* clean TiN(100), dicarbonyl(cyclopentadienyl)(ethyl)ruthenium adsorbed on a full inhibitor layer of bis(dimethylamino)dimethylsilane (bound by SiMe2(NMe2)2 → SiC4H12N* + C2H6N*; 1.1 per nm²), less one molecule per cell,, 1.78 nm² surface unit cell: r2SCAN+rVV10 (remark: not checked against measurements) molecular adsorption energy (negative if bound) -1.08 eV
* clean (0001) surface of ruthenium, reaction [C7H7N]H* + Ru(EtCp)2 → [C7H7N]Ru(EtCp)* + EtCpH (Ru(EtCp)2 = bis(ethylcyclopentadienyl)ruthenium) at a full inhibitor layer of p-toluidine (bound by toluidine → C7H8N* + ½ H2; 1.9 per nm²), supercell area 1.57 nm², p_gas = 10 Pa: transition-state theory on rev-vdW-DF2//r2SCAN+rVV10 (remark: not checked against measurements; with estimated vibrations) base-10 logarithm of the unimolecular rate constant from the adsorbed state in s⁻¹ at 250 °C -12.1
* amorphous HfO2 with 6.7 OH per nm², HfI4 adsorbed on a full inhibitor layer of bis(dimethylamino)dimethylsilane (bound by SiMe2(NMe2)2 + H* → SiC4H12N* + C2H7N; 1.7 per nm²), less one molecule per cell,, 1.19 nm² cell: transition-state theory on rev-vdW-DF2//r2SCAN+rVV10 (remark: not checked against measurements; one patch of a glass that a learned potential made; with estimated vibrations) 150 °C rate constant for desorption as the intact molecule, as log10(k/s⁻¹) 6.1, 250 °C rate constant for desorption as the intact molecule, as log10(k/s⁻¹) 8.5, 350 °C rate constant for desorption as the intact molecule, as log10(k/s⁻¹) 10.2
* bare W(110), reaction Ru(tmm)(CO)3 → C7H5O3Ru* + H* (by C-H scission; Ru(tmm)(CO)3 = tricarbonyl(trimethylenemethane)ruthenium) at a full inhibitor layer of butanethiol (bound by BuSH → C4H9S* + ½ H2; 6.1 per nm²), less one molecule per cell,, 1.48 nm² cell, gas at 10 Pa: transition-state theory on r2SCAN+rVV10 (remark: not checked against measurements; the reference layer relaxed to a lower form; with estimated vibrations) Arrhenius activation energy of the reaction from the adsorbed state at 250 °C 1.42 eV, log10(A / s⁻¹) for the reaction from the adsorbed state at 250 °C 10.3, base-10 logarithm of the unimolecular rate constant from the adsorbed state in s⁻¹ at 250 °C -3.4, log10 of the reverse rate constant in s⁻¹ at 250 °C 2.7, lg of the reactive collision probability at the surface at 250 °C -16.4